DFT results

When one molybdenum atom incorporated on the titanium sublattice of C54-type TiSi2 at 1.0 Å below the silicon-terminated (111) face (shortest axis a, longest axis c) is calculated with r2SCAN+rVV10 on rescaled rev-vdW-DF2 geometries (remark: the same calculation in rev-vdW-DF2 missed its lab check on pure metals; the clean surface is partly reconstructed), the substitution energy (Mo taken from solid Mo, Ti returned to solid Ti) is 0.35 eV and the segregation energy (from the like site 4.7 Å deep, negative if this site is favored) is -0.02 eV.
When the Si-terminated (112) slab of tetragonal MoSi2 with Nb substituted at one Si site 4.4 Å below the surface is calculated with rev-vdW-DF2 (remark: this method missed its lab check on pure metals), the substitution energy (Nb taken from solid Nb, Si returned to solid Si) is 1.55 eV.
We ran rev-vdW-DF2 on Ag in place of one Rh atom 1.2 Å below the Rh(110) surface (remark: this method missed its lab check on pure metals) and found that its substitution energy (Ag taken from solid Ag, Rh returned to solid Rh) is 0.82 eV and its segregation energy (from the like site 5.2 Å deep, negative if this site is favored) is -0.27 eV.
We ran rev-vdW-DF2 on a substitutional As atom in the top layer of Ru(0001) (remark: this method missed its lab check on pure metals) and found that its substitution energy (As taken from gaseous AsH3 minus 3/2 H2, Ru returned to solid Ru) is -2.24 eV and its segregation energy (from the like site 4.2 Å deep, negative if this site is favored) is -2.27 eV.
We ran r2SCAN+rVV10 on rescaled rev-vdW-DF2 geometries on Nb in place of one Mo atom 2.1 Å below the Mo(110) surface (remark: the same calculation in rev-vdW-DF2 missed its lab check on pure metals) and found that its substitution energy (Nb taken from solid Nb, Mo returned to solid Mo) is -0.41 eV and its segregation energy (from the like site 4.4 Å deep, negative if this site is favored) is 0.02 eV.
When one nitrogen atom incorporated on the nickel sublattice of NiSi at 5.0 Å below the Ni/Si-terminated (010) face (lattice constants ordered b < a < c, nitrogen displaced from the site upon relaxation) is calculated with r2SCAN+rVV10 on rescaled rev-vdW-DF2 geometries (remark: the same calculation in rev-vdW-DF2 missed its lab check on pure metals), the substitution energy (N taken from gaseous NH3 minus 3/2 H2, Ni returned to ferromagnetic solid Ni) is 2.93 eV.
When substitutional C at the Ru site 2.2 Å below the Ru/Si-terminated (110) surface of CsCl-type RuSi (off-site relaxation of C) is calculated with RPBE on rescaled rev-vdW-DF2 geometries (remark: the same calculation in rev-vdW-DF2 missed its lab check on pure metals; metastable, as the impurity lies lower away from the site), the substitution energy (C taken from gaseous CH4 minus 2 H2, Ru returned to solid Ru) is 5.12 eV and the segregation energy (from the like site 4.2 Å deep, negative if this site is favored) is -0.19 eV.